Simulation summary

According to r2SCAN, KMo$_3$Te$_3$ (P6$_3$/m, #176) has a bulk modulus of 30 GPa.